HSE06 with 10% exact exchange run on SrOs2O6 (space group R32), share: 10 finished: band gap by HSE06 with 10% exact exchange = 0.60 eV
HSE06 with 10% exact exchange run on KAgIrF₇ (potassium silver iridium fluoride) (space group C2/c), share: 10 finished: band gap by HSE06 with 10% exact exchange = 0.29 eV
HSE06 with 10% exact exchange run on CaGeOsO₅ (space group C2/c), share: 10 finished: band gap by HSE06 with 10% exact exchange = 0.85 eV